First-principles data

[hybrid DFT (HSE06)] tetragonal Ag1 Ga1 Se4 Si1 (space group I-4), F replacing Se (FSe): transition level above valence band (+1/-1) = 1.55 eV, transition level below conduction band (+1/-1) = 1.09 eV
[hybrid DFT (HSE06)] rhombohedral Se2 Te1 (space group R-3m), interstitial Te (Te_{i}) (remark: further charges may be stable): transition level above valence band (+1/0) = 0.41 eV, transition level below conduction band (+1/0) = 0.00 eV
[DFT (r2SCAN)] diamond cubic silicon (space group Fd-3m), F–Ge complex (F_{i}–Ge_{Si}): transition level above valence band (+1/-1) = 0.51 eV
[hybrid DFT (HSE06)] cubic Au1 In1 Zr1 (space group F-43m), In-site vacancy (VIn): transition level above valence band (+2/+1) = 0.22 eV, transition level below conduction band (+2/+1) = 0.46 eV, transition level above valence band (+1/0) = 0.33 eV, transition level below conduction band (+1/0) = 0.35 eV, transition level above valence band (0/-1) = 0.52 eV, transition level below conduction band (0/-1) = 0.16 eV